Computed values

[DD-RSH-CAM] zircon-type hafnium(IV) silicate, Ru replacing Si: Ru–O nearest-neighbour bond length for charge -1 = 1.87 Å, off-center distance of the Ru dopant, charge state -1 = 0.01 Å, Ru–O nearest-neighbour bond length for charge -2 = 1.91 Å, off-center distance of the Ru dopant, charge state -2 = 0.34 Å, Ru–O nearest-neighbour bond length for charge -3 = 1.97 Å, off-center distance of the Ru dopant, charge state -3 = 0.95 Å